Computed values

| Crystal | Symmetry | System | Functional | Remark | A(¹³C) principal value (smallest in magnitude) [MHz] | Intermediate-magnitude principal value of the ¹³C hyperfine tensor [MHz] | ¹³C hyperfine principal value Azz (largest in magnitude) [MHz] | Core contribution to A_iso(¹³C) [MHz] |
|---|---|---|---|---|---|---|---|---|
| 4H-silicon carbide | - | Si-site W, 4H polytype, charge 0, spin 1, on the quasi-cubic site of Si, about C3v symmetry, nucleus: C with 4 Si at 1.88 to 1.89 Å, 4.88 Å from the atom with the most spin, mean of 3 alike | HSE | - | 1.67 | 1.69 | 2.75 | -0.18 |
| C | Fd-3m | O on C's site next to a vacancy of C, charge -1, spin 3/2, about Cs symmetry, nucleus: C with 4 C at 1.53 to 1.55 Å, 6.6 Å from the atom with the most spin | HSE | the ground state is unsure | 8.74 | 8.82 | 12.6 | -1.14 |